crystal & symmetry & case & method & result \\
\hline
hafnium niobium carbide (HfNb3C4) & Cmmm, No. 65 & - & r2SCAN+D3(BJ) & density of states N(E) averaged over approximately E_F ± 0.4 eV 0.319 states/eV per atom \\
MgNiAu6 & P4/mmm & Co substituting for Ni, 1 in 4 & GGA-PBEsol & density of states N(E) averaged over approximately E_F ± 0.4 eV 0.566 states/eV per atom; spin polarization near the Fermi level -17.49 %; total spin magnetic moment of the cell 1.535 μ_B; maximum local spin moment 1.771 μ_B \\